DFT results

CoSi₂(111) (bare, Si-Co-Si termination), surface Co atom (bonded to H and 7 Si; 0.6 Å below the adsorbate-free surface's top heavy atom) beside reacted SiH2(NHtBu)2 (split into C8H21N2Si (on Co and Si) and H (on Co and Si)), 0.91 nm⁻² coverage by r2SCAN ΔSCF on r2SCAN+rVV10 geometries (remark: its lab check passed, but had no case like this; its calibration, in a metal, may not carry over; other products may be lower) → Co 2p3/2 XPS peak position on a Fermi-referenced binding-energy scale calibrated with one measured line 778.49 eV
bare Co(0001) surface, surface Co atom (bonded to 9 Co, and to 2 C of the adsorbate; 0.2 Å above the adsorbate-free surface's top heavy atom) beside reacted AlEt3 (split into C4H10Al (on Co) and C2H5 (on Co)), 1.19 nm⁻² coverage by PBEsol ΔSCF on r2SCAN+rVV10 geometries (remark: its lab check passed, but had no case like this; its calibration, in a metal, may not carry over; other products may be lower; about the mean of a spin-split line) → Co 2p3/2 XPS peak position on a Fermi-referenced binding-energy scale calibrated with one measured line 778.21 eV